beta-Si3N4, Ir dopant on a Si site (IrSi), 1 in 18 / WC / net spin moment of the cell 1 μB / largest spin moment on one atom 0.394 μB